Computed values

Compound & System & Theory & Remark & Net s spin on the atom (in its PAW sphere) [electrons] & Net p spin on the atom (in its PAW sphere) [electrons] & Net d spin on the atom (in its PAW sphere) [electrons] \\
\hline
In-Ga-O in the amorphous phase (In:Ga at. ratio 1:5) & Ga atom (neighbours O at 1.88, 1.89, 1.93 and 1.94 Å; H at 1.96 Å; nearest metal Ga at 2.93 Å; 1.96 Å from the defect) at an O vacancy holding two H (charge +1; as H2; the missing O was bonded to 3 Ga; nearest metals Ga at 2.2 Å, Ga at 2.2 Å, Ga at 2.5 Å, In at 3.5 Å and Ga at 3.7 Å) & LAK on r²SCAN geometries & a learned potential made the glass; it may ionize in a larger cell; this form is never the stable one in HSE06 & 0.047 & 0.046 & 0.015 \\
Ga-Zn-O in the amorphous phase (Ga:Zn at. ratio 5:1) & Ga atom (neighbours O at 1.79, 1.79 and 1.83 Å; nearest metal Ga at 2.73 Å; 1.98 Å from the defect) at an O vacancy holding one H (charge 0; as H on metal; the missing O was bonded to 2 Ga and 1 Zn; nearest metals Ga at 1.8 Å, Ga at 2.0 Å, Zn at 2.4 Å, Ga at 3.1 Å and Ga at 3.1 Å) & DFT-r2SCAN & a learned potential made the glass; this form is never the stable one in HSE06 & 0.029 & 0.076 & 0.020 \\